formula  system  theory  remark  bond dissociation energy at 0 K [eV]
the gas-phase dissociation Mg(SiMe3)2 → Mg(SiMe3) + SiMe3  -  r2SCAN-D4//ωB97X-D3(BJ)  not checked against measurements  2.05
gas-phase dissociation V(SiMe3)Cl3 → V(SiMe3)Cl2 + Cl  -  PBE0-D3(BJ)//ωB97X-D3(BJ)  not checked against measurements  3.61
gas-phase dissociation AlMe3(thf) → AlMe2(thf) + CH3  thf: tetrahydrofuran  CCSD(T)//ωB97X-D3(BJ)  not checked against measurements  3.68
gas-phase dissociation TeMePh → TeMe + Ph  -  r2SCAN-D4//ωB97X-D3(BJ)  not checked against measurements  2.49
gas-phase dissociation Mg(SiMe3)Cl → Mg(SiMe3) + Cl  -  r2SCAN-D4//ωB97X-D3(BJ)  not checked against measurements  4.83
gas-phase dissociation Zr(SiMe3)(OMe)3 → Zr(OMe)3 + SiMe3  -  PBE0-D3(BJ)//ωB97X-D3(BJ)  not checked against measurements  2.45
removal of one oxygen atom from an isolated WOCl4(OH2) molecule to leave WCl4(OH2)  -  CCSD(T)//ωB97X-D3(BJ)  not checked against measurements; some of this molecule's thresholds have a large triples correction  6.10